Relaxed structures from a DFT study of Mn substituting for Sc at the Σ11 (113)[1-10] symmetric tilt grain boundary in L12 Al3Sc

They can include metastable forms and reference structures, such as a clean host or a free molecule. Learned potentials proposed many of the starting structures, and made any amorphous part.

A slab (Al132MnSc43, net moment 3.3 μB), relaxed in r2SCAN with the first 24 atoms held:
176
Lattice="11.5587 0 0 -2.8897 9.5839 0 0 0 39.16" pbc="T T F"
Sc -1.445 7.403 18.724
Sc 4.334 7.403 18.724
Al -0.007 2.579 18.839
Al 2.896 2.579 18.839
Al 5.773 2.579 18.839
Al 8.675 2.579 18.839
Al 1.444 7.412 18.81
Al 7.224 7.412 18.81
Al 4.334 4.71 20.189
Al 10.114 4.71 20.189
Sc 1.444 4.84 20.193
Sc 7.224 4.84 20.193
Al 0.034 9.574 20.193
Al 2.855 9.574 20.193
Al 5.814 9.574 20.193
Al 8.635 9.574 20.193
Al -0.008 2.581 21.546
Al 2.897 2.581 21.546
Al 5.772 2.581 21.546
Al 8.677 2.581 21.546
Al 1.444 7.412 21.581
Al 7.224 7.412 21.581
Sc -1.445 7.401 21.663
Sc 4.334 7.401 21.663
Sc 1.441 4.731 6.497
Sc 7.221 4.731 6.497
Al -1.448 4.986 6.551
Al 4.332 4.986 6.55
Al 0.078 9.558 6.591
Al 2.806 9.559 6.59
Al 5.858 9.558 6.591
Al 8.585 9.559 6.59
Al 1.442 2.106 7.559
Al 7.221 2.107 7.56
Al 0.022 6.994 7.624
Al 2.862 6.994 7.623
Al 5.802 6.994 7.624
Al 8.641 6.994 7.623
Sc 4.332 2.247 7.659
Sc 10.111 2.247 7.659
Al -0.004 4.366 8.936
Al 2.888 4.367 8.938
Al 5.775 4.366 8.936
Al 8.667 4.367 8.938
Sc -1.448 9.124 8.989
Sc 4.332 9.124 8.989
Al 1.442 9.156 8.992
Al 7.222 9.156 8.992
Al -1.447 6.515 10.124
Al 4.332 6.515 10.124
Al 0.01 1.761 10.151
Al 2.875 1.76 10.15
Al 5.789 1.761 10.151
Al 8.654 1.76 10.15
Sc 1.442 6.522 10.217
Sc 7.221 6.522 10.217
Al 1.443 3.929 11.433
Sc 4.332 3.93 11.42
Al 7.222 3.929 11.433
Sc 10.112 3.93 11.421
Al -0.007 8.707 11.429
Al 2.894 8.707 11.429
Al 5.772 8.707 11.429
Al 8.673 8.707 11.429
Sc 1.443 1.32 12.645
Al 4.333 1.314 12.641
Sc 7.222 1.32 12.645
Al 10.112 1.314 12.641
Al -0.008 6.1 12.666
Al 2.894 6.1 12.666
Al 5.772 6.1 12.666
Al 8.673 6.101 12.666
Al -0.005 3.493 13.894
Al 2.892 3.492 13.894
Al 5.774 3.493 13.894
Al 8.671 3.493 13.894
Al -1.447 8.285 13.896
Sc 1.443 8.289 13.886
Al 4.333 8.284 13.896
Sc 7.222 8.289 13.886
Al 0 0.884 15.12
Al 2.886 0.884 15.12
Al 5.779 0.884 15.12
Al 8.665 0.884 15.12
Al 1.444 5.67 15.141
Al 7.223 5.67 15.141
Sc -1.446 5.664 15.163
Sc 4.333 5.664 15.163
Al 0.001 7.851 16.343
Al 2.886 7.851 16.343
Al 5.78 7.851 16.343
Al 8.665 7.851 16.343
Sc 1.444 3.053 16.358
Al 4.334 3.053 16.386
Sc 7.223 3.053 16.358
Al 10.113 3.053 16.386
Sc 4.333 0.419 17.576
Sc 10.113 0.419 17.576
Al 1.444 0.471 17.634
Al 7.223 0.471 17.634
Al 0.009 5.196 17.64
Al 2.879 5.197 17.641
Al 5.788 5.196 17.64
Al 8.659 5.197 17.641
Al 0.01 5.198 22.745
Al 2.878 5.198 22.745
Al 5.787 5.196 22.746
Al 8.66 5.198 22.745
Sc 4.334 0.419 22.805
Sc 10.114 0.419 22.807
Al 1.446 0.47 22.753
Al 7.223 0.469 22.754
Sc 1.445 3.052 24.021
Al 4.334 3.052 24.005
Sc 7.223 3.054 24.025
Al 10.114 3.056 24.003
Al 5.777 7.852 24.047
Al 8.67 7.853 24.046
Al 0.003 7.852 24.052
Al 2.885 7.851 24.051
Sc -1.448 5.67 25.233
Al 1.445 5.674 25.233
Sc 4.337 5.668 25.233
Al 7.223 5.675 25.231
Al 0.006 0.879 25.259
Al 2.888 0.878 25.264
Al 5.781 0.877 25.262
Al 8.661 0.878 25.259
Al 0.006 3.493 26.484
Al 2.885 3.494 26.486
Al 5.786 3.498 26.492
Al 8.659 3.497 26.49
Al -1.451 8.271 26.532
Sc 1.444 8.284 26.528
Al 4.339 8.27 26.53
Sc 7.223 8.295 26.48
Sc 1.442 1.314 27.738
Al 4.335 1.315 27.714
Sc 7.226 1.315 27.729
Al 10.111 1.299 27.718
Al -0.005 6.09 27.727
Al 2.895 6.092 27.728
Al 5.805 6.098 27.74
Al 8.64 6.095 27.739
Sc 4.318 3.895 28.925
Sc 10.128 3.883 28.916
Al 1.444 3.907 29.027
Al 7.223 3.941 29.016
Al 0 8.721 29.013
Al 2.89 8.723 29.014
Al 5.808 8.679 29.003
Al 8.633 8.675 29.004
Mn 7.221 6.464 30.039
Al -1.532 6.534 30.141
Al 4.421 6.543 30.143
Al -0.006 1.739 30.203
Al 2.892 1.743 30.214
Al 5.784 1.768 30.202
Al 8.662 1.763 30.192
Sc 1.444 6.509 30.19
Al -0.035 4.379 31.515
Al 2.916 4.384 31.523
Al 5.781 4.436 31.465
Al 8.671 4.431 31.454
Al 7.22 9.05 31.45
Sc -1.441 9.229 31.502
Sc 4.326 9.257 31.503
Al 1.443 9.043 31.65
Al -0.224 6.886 32.525
Al 3.107 6.904 32.521
Al 5.855 6.972 32.496
Al 8.58 6.957 32.488
Sc 4.344 2.134 32.636
Sc 10.101 2.115 32.618
Al 1.44 2.358 32.591
Al 7.226 2.434 32.566

A slab (Al132MnSc43, net moment 3.4 μB), relaxed in r2SCAN with the first 24 atoms held:
176
Lattice="11.5587 0 0 -2.8897 9.5839 0 0 0 39.16" pbc="T T F"
Sc -1.445 7.403 18.724
Sc 4.334 7.403 18.724
Al -0.007 2.579 18.839
Al 2.896 2.579 18.839
Al 5.773 2.579 18.839
Al 8.675 2.579 18.839
Al 1.444 7.412 18.81
Al 7.224 7.412 18.81
Al 4.334 4.71 20.189
Al 10.114 4.71 20.189
Sc 1.444 4.84 20.193
Sc 7.224 4.84 20.193
Al 0.034 9.574 20.193
Al 2.855 9.574 20.193
Al 5.814 9.574 20.193
Al 8.635 9.574 20.193
Al -0.008 2.581 21.546
Al 2.897 2.581 21.546
Al 5.772 2.581 21.546
Al 8.677 2.581 21.546
Al 1.444 7.412 21.581
Al 7.224 7.412 21.581
Sc -1.445 7.401 21.663
Sc 4.334 7.401 21.663
Sc 7.244 4.739 6.486
Sc 1.427 4.755 6.496
Al 4.329 4.87 6.538
Al -1.441 5.029 6.542
Al 8.725 0.008 6.595
Al 11.514 0.038 6.594
Al 3.022 0.114 6.654
Al 5.64 0.094 6.656
Al 7.154 2.147 7.647
Al 1.507 2.156 7.65
Al 0.055 7.031 7.608
Al 2.868 6.984 7.618
Al 5.784 6.972 7.597
Al 8.627 7.021 7.586
Sc 10.108 2.284 7.654
Mn 4.333 2.226 7.871
Al 2.916 4.331 8.917
Al 5.755 4.33 8.913
Al 0.007 4.374 8.938
Al 8.654 4.375 8.936
Sc -1.456 9.117 8.998
Sc 4.345 9.099 8.987
Al 1.446 9.167 9.017
Al 7.221 9.177 8.994
Al 8.643 1.766 10.147
Al -1.445 6.518 10.125
Al 4.332 6.5 10.116
Al 5.778 1.749 10.153
Al 0.018 1.769 10.152
Al 2.893 1.751 10.155
Sc 1.45 6.512 10.217
Sc 7.217 6.53 10.2
Al 1.449 3.92 11.426
Sc 4.335 3.933 11.436
Al 7.217 3.926 11.42
Sc 10.111 3.929 11.408
Al -0.007 8.707 11.431
Al 2.895 8.709 11.428
Al 5.774 8.712 11.428
Al 8.674 8.711 11.43
Al 4.334 1.312 12.645
Al 10.112 1.319 12.647
Sc 1.444 1.319 12.653
Sc 7.223 1.321 12.653
Al -0.008 6.099 12.665
Al 2.894 6.099 12.665
Al 5.775 6.103 12.66
Al 8.674 6.103 12.659
Al -0.006 3.493 13.893
Al 2.891 3.491 13.896
Al 5.778 3.492 13.895
Al 8.672 3.494 13.893
Al -1.446 8.283 13.897
Sc 1.444 8.289 13.881
Al 4.334 8.286 13.897
Sc 7.223 8.291 13.882
Al -0.001 0.884 15.122
Al 2.885 0.882 15.123
Al 5.782 0.882 15.123
Al 8.666 0.883 15.123
Al 1.443 5.67 15.14
Al 7.224 5.671 15.139
Sc -1.447 5.664 15.163
Sc 4.335 5.663 15.159
Al 0.001 7.851 16.342
Al 2.888 7.851 16.342
Al 5.781 7.852 16.342
Al 8.665 7.852 16.343
Sc 1.444 3.053 16.358
Al 4.334 3.052 16.387
Sc 7.223 3.054 16.358
Al 10.113 3.052 16.384
Sc 4.334 0.417 17.577
Sc 10.113 0.419 17.577
Al 1.444 0.47 17.634
Al 7.224 0.47 17.634
Al 0.009 5.196 17.64
Al 2.88 5.196 17.641
Al 5.788 5.197 17.64
Al 8.659 5.197 17.641
Al 0.009 5.197 22.746
Al 2.879 5.197 22.745
Al 5.788 5.197 22.745
Al 8.658 5.197 22.745
Sc 4.334 0.42 22.806
Sc 10.113 0.419 22.806
Al 1.444 0.47 22.753
Al 7.223 0.47 22.753
Sc 1.444 3.051 24.02
Al 4.334 3.053 24.006
Sc 7.223 3.051 24.02
Al 10.113 3.053 24.006
Al 2.887 7.854 24.05
Al 5.779 7.854 24.05
Al 8.666 7.854 24.05
Al 0 7.854 24.05
Sc -1.446 5.668 25.231
Al 1.444 5.674 25.228
Sc 4.333 5.668 25.231
Al 7.223 5.673 25.228
Al 0.002 0.879 25.262
Al 2.885 0.88 25.263
Al 5.782 0.879 25.262
Al 8.664 0.88 25.263
Al 0.003 3.493 26.489
Al 2.884 3.493 26.489
Al 5.783 3.493 26.489
Al 8.663 3.493 26.489
Al -1.446 8.278 26.522
Sc 1.443 8.291 26.51
Al 4.333 8.278 26.522
Sc 7.222 8.291 26.51
Sc 1.443 1.318 27.738
Al 4.332 1.319 27.718
Sc 7.222 1.318 27.738
Al 10.112 1.319 27.718
Al 0.005 6.089 27.717
Al 2.881 6.089 27.716
Al 5.785 6.089 27.717
Al 8.661 6.089 27.716
Sc 4.332 3.908 28.936
Sc 10.111 3.908 28.936
Al 1.442 3.902 29.029
Al 7.222 3.902 29.029
Al 0.01 8.73 29.001
Al 2.875 8.73 29.003
Al 5.789 8.73 29.001
Al 8.654 8.73 29.003
Al -0.003 1.754 30.217
Al 2.887 1.753 30.218
Al 5.776 1.754 30.216
Al 8.666 1.753 30.218
Al -1.447 6.541 30.156
Sc 1.442 6.509 30.167
Al 4.332 6.541 30.156
Sc 7.222 6.509 30.166
Al -0.028 4.38 31.53
Al 2.911 4.38 31.53
Al 5.752 4.38 31.53
Al 8.691 4.38 31.53
Sc -1.448 9.216 31.491
Sc 4.332 9.216 31.491
Al 1.442 9.074 31.599
Al 7.221 9.074 31.599
Al 1.442 2.37 32.602
Al 7.221 2.37 32.602
Al -0.086 6.944 32.562
Al 2.97 6.943 32.56
Al 5.693 6.944 32.562
Al 8.749 6.943 32.56
Sc 4.331 2.117 32.658
Sc 10.11 2.117 32.658
